Calculated properties

| formula | system | method | result |
|---|---|---|---|
| first intermediate in the aqueous cleavage of the Ti-O bond of TiF3-OSi(OH)3 (a cluster model of a silicate of Ti) by HF with H3O⁺ | 3 further explicit waters, etchant at 1 mol/L, its parts already together, a path on which the metal first binds the new group; at this point: with the bond whole and a new group other than water on the metal | B3LYP-D4/C-PCM | Ti–O(leaving group) distance 1.821 angstrom |
| gas-phase formation of Ti(CH3O)3I and HI from Ti(CH3O)2I2 and CH3OH by protonolysis | - | ωB97X-D3(BJ) | newly formed Ti–O bond distance in product 1 1.77 angstrom; Mayer bond order of the first product's new titanium–oxygen bond 1.05; partial atomic charge (Hirshfeld) on Ti in product 1 0.55 e; distance between the newly bonded H and I atoms in the second product 1.61 angstrom; Mayer's bond order for the new hydrogen-iodine bond in the second-listed product 0.99 |
| transition state of the gas-phase protolysis Ti(CH3CH(CH3)O)4 + HI → Ti(CH3CH(CH3)O)3I + CH3CH(CH3)OH | singlet path | ωB97X-D3(BJ) | bond-breaking Ti···O distance 1.86 angstrom; Mayer bond order (MBO) of the Ti–O bond being broken 0.73; bond-breaking H···I distance 1.70 angstrom; Mayer bond order (MBO) of the H–I bond being broken 0.83; length of the forming Ti–I bond 4.21 angstrom; Ti–I Mayer bond order (forming bond) 0.05 |
| TS3 (aqueous Ti–O cleavage by HF2⁻, Ti(OH)3-OTi(OH)3 cluster model of TiO2) | 2 further explicit waters, etchant at 1 mol/L, a path on which the metal first binds the new group; at this point: Ti-O breaks | B3LYP-D4/C-PCM | Ti–O(leaving group) distance 2.832 angstrom; magnitude of the imaginary frequency ν‡ 88 cm^-1 |